r2SCAN+SOC predicts that a Ta atom occupying a Nb lattice site (3-fold site) in CCuNb2S2 [P3m1] (1 in 8) has a substitution energy of 0.1 eV.
HSE06 predicts that the CaP4 (010) surface [P21/c] (12.9 Å film) has a mean distance to the nearest neighbour of 2.280 Å, a distance between the film's outermost nuclei of 11.15 Å and a shortest distance between two atoms of 2.006 Å.
r²SCAN gives a neutral Zr antisite on the Mo site in C5MoTi2Zr2 [R3m] (40-atom cell, from the pure elements) a defect formation energy of -1.8 eV.
vdW-DF2 predicts that the CuInSc (10-10) surface [P-62m] (19.0 Å film) has a work function of 4.0 eV.